[BEEF-vdW] Ga2AlP2Bi (space group Imm2): electronic DOS in a window of about ±0.2 eV centered on the Fermi energy = 0.024 states/eV per atom
[HSE12] Ta2Co2Ir3Rh (space group Fmmm): electronic DOS in a window of about ±0.2 eV centered on the Fermi energy = 0.226 states/eV per atom
[LDA (VWN)] Nb3Ru (space group P4/mmm): electronic DOS in a window of about ±0.2 eV centered on the Fermi energy = 0.711 states/eV per atom, average electron speed at the Fermi level = 4.365 10⁵ m/s
[DFT (LDA)] Hf4GeC2S (space group P-6m2, #187): electronic DOS in a window of about ±0.2 eV centered on the Fermi energy = 0.318 states/eV per atom
[DFT (LDA)] AlV3 (space group P4/mmm, #123): electronic DOS in a window of about ±0.2 eV centered on the Fermi energy = 0.767 states/eV per atom, average electron speed at the Fermi level = 2.752 10⁵ m/s
[HSEsol] PtSrAs (space group P-6m2, #187): electronic DOS in a window of about ±0.2 eV centered on the Fermi energy = 0.392 states/eV per atom, average electron speed at the Fermi level = 7.460 10⁵ m/s
[DFT (LDA)] FeNbHf (space group Imma, #74): electronic DOS in a window of about ±0.2 eV centered on the Fermi energy = 0.855 states/eV per atom
[LAK] TaNi6In (space group P4/mmm): electronic DOS in a window of about ±0.2 eV centered on the Fermi energy = 0.208 states/eV per atom
[DFT (LDA)] ZnRh3 (space group P4/mmm, #123), on the lattice of Cu3Zn: electronic DOS in a window of about ±0.2 eV centered on the Fermi energy = 0.938 states/eV per atom, average electron speed at the Fermi level = 3.786 10⁵ m/s
[hybrid DFT (HSE06)] YScCu2Ga2 (space group P-3m1), at 9 GPa: electronic DOS in a window of about ±0.2 eV centered on the Fermi energy = 0.313 states/eV per atom
[DFT (LDA)] TlPt5 (space group Cmmm, #65): electronic DOS in a window of about ±0.2 eV centered on the Fermi energy = 0.998 states/eV per atom
[SOGGA] AlZnPdRh (space group P4mm, #99), +3% uniaxial strain along [110]: electronic DOS in a window of about ±0.2 eV centered on the Fermi energy = 0.288 states/eV per atom, average electron speed at the Fermi level = 6.192 10⁵ m/s, strain energy = 8.722 meV atom⁻¹, σ (uniaxial, tension positive) = 7.107 GPa
[AM05] AgAuZr2 (space group P4/mmm, #123), on the lattice of Zr2AuZn: electronic DOS in a window of about ±0.2 eV centered on the Fermi energy = 1.032 states/eV per atom, average electron speed at the Fermi level = 4.575 10⁵ m/s
[r²SCAN+D3(BJ)-ATM] AlNb (space group Fd-3m, #227): electronic DOS in a window of about ±0.2 eV centered on the Fermi energy = 0.676 states/eV per atom
[DFT (PBEsol)] Zr2WS3Se3 (space group P3m1, #156): electronic DOS in a window of about ±0.2 eV centered on the Fermi energy = 0.241 states/eV per atom
[SCAN] Sc3GeTe2 (space group Immm, #71): electronic DOS in a window of about ±0.2 eV centered on the Fermi energy = 0.397 states/eV per atom
[r²SCAN+SOC] PdSr (space group R-3m, #166): electronic DOS in a window of about ±0.2 eV centered on the Fermi energy = 0.699 states/eV per atom
[hybrid DFT (HSE06)] ZrMg (space group P-3m1, #164): electronic DOS in a window of about ±0.2 eV centered on the Fermi energy = 0.498 states/eV per atom
[rVV10] ordered Hf0.5Zr0.5TaSi (space group I4mm, #107): electronic DOS in a window of about ±0.2 eV centered on the Fermi energy = 0.468 states/eV per atom
[BEEF-vdW] Zn2NbMg (space group Fm-3m, #225): electronic DOS in a window of about ±0.2 eV centered on the Fermi energy = 1.053 states/eV per atom, average electron speed at the Fermi level = 2.665 10⁵ m/s, unscreened plasma energy averaged over polarisation directions = 4.319 eV, orientation-averaged ρλ product = 10.28 10⁻¹⁶ Ω m²
[LDA (VWN)] PdAgC2 (space group P63/mmc), on the lattice of PdAgO2: electronic DOS in a window of about ±0.2 eV centered on the Fermi energy = 0.880 states/eV per atom
[DFT (LDA)] Au2BaSiTe3Se (space group Cm, #8), on the lattice of BaAg2SiTe3Se: electronic DOS in a window of about ±0.2 eV centered on the Fermi energy = 0.054 states/eV per atom
[WC] PtRu2Hf3 (space group P4/mmm, #123): electronic DOS in a window of about ±0.2 eV centered on the Fermi energy = 0.569 states/eV per atom
[DFT (PBEsol)] Hg3K6O (space group C2/m, #12), at 3 GPa: electronic DOS in a window of about ±0.2 eV centered on the Fermi energy = 0.500 states/eV per atom